Calculated properties

- tetragonal intermetallic Mg$_{2}$HfZn$_{3}$ in P4/mmm, no. 123: HSE06 lowest zone-center optical phonon frequency (negative if imaginary) 84.96 cm-1
- hexagonal scandium gold oxide (ScAuO$_{2}$) in P6$_{3}$/mmc, no. 194: GGA-PBEsol lowest zone-center optical phonon frequency (negative if imaginary) 50.07 cm-1, mean high-frequency relative permittivity 7.560, n$_{∞}$ (orientational average) 2.750
- AlB2-type HfB2 in P6/mmm, +2% uniaxial strain along [1-100]: PET-OMAD-S (machine-learned potential) lowest zone-center optical phonon frequency (negative if imaginary) 405.8 cm-1
- orthorhombic manganese osmium silicide (Mn$_{2}$OsSi) in Pmmm, no. 47, ε$_{biax}$ = +2.4% in the (100) plane: MACE-MPA-0 (machine-learned potential) lowest zone-center optical phonon frequency (negative if imaginary) 44.16 cm-1
- orthorhombic tantalum niobium phosphide (TaNb$_{2}$P$_{3}$) in Imm2, no. 44: SevenNet-l3i5+D3(BJ) (machine-learned potential) lowest zone-center optical phonon frequency (negative if imaginary) 62.00 cm-1
- wurtzite-kesterite Ag$_{2}$ZnSnS$_{4}$, +1.5% equibiaxial strain in (001), other strain components zero: PET-MAD-S 1.6 (machine-learned potential) lowest zone-center optical phonon frequency (negative if imaginary) 31.43 cm-1
- orthorhombic magnesium lutetium oxide (MgLu$_{3}$O) in Pmmm, no. 47: GGA-PBEsol lowest zone-center optical phonon frequency (negative if imaginary) 75.31 cm-1, electron-phonon coupling constant λ 0.404, electronic mean free path at T = 300 K 4.935 nm
- cubic ordered Sc$_{0.75}$Al$_{0.25}$N in Pm$\bar{3}$m, no. 221, at 2 gigapascals: GGA-PBEsol lowest zone-center optical phonon frequency (negative if imaginary) 56.71 cm-1